crystal & space group & system & theory & remark & result \\
\hline
Mg$_{2}$ZrN$_{2}$ & P-3m1 & -1% uniaxial strain along [0001] & rSCAN & - & density of states within about 0.2 eV of the Fermi level 0.234 states/eV per atom; energy relative to the unstrained cell 0.969 meV/atom; uniaxial stress, positive in tension -2.245 GPa \\
SrGeS2 & R-3m & - & PET-OMat-S (machine-learned potential) & - & elastic constant C44 46.26 GPa; Poisson's ratio (Hill average) 0.244; longitudinal speed of sound in a polycrystal 5.095 km/s; transverse speed of sound in a polycrystal 2.964 km/s; elastic Debye temperature 338.3 K \\
GaAlN$_{2}$ & P4/mmm & -1% biaxial strain in the (100) plane & PBEsol+D3(BJ) & - & volume 8.6 Å³/atom \\
MnAgF6 & R-3 & - & MACE-MPA-0 (machine-learned potential) & without LO-TO splitting & highest zone-center phonon frequency 499 cm-1 \\